With r2SCAN, we obtain for the point defect Pt_i in 3C-SiC [F-43m] (charge +2) a distance between Pt and its nearest C neighbour of 1.86 angstrom, a k_stretch(Pt–C) for the nearest C of 26.3 eV/Å², a 2nd to 3rd shortest Pt–C interatomic distance of 2.18 angstrom, a bond-stretching force constant between platinum and each of its 2nd to 3rd closest carbon atoms of 9.1 eV/Å², a nearest-neighbor Pt–Si distance (2 Si atoms) of 2.20 angstrom and a radial force constant k_r between Pt and each of its 2 nearest Si neighbours of 16.5 eV/Å².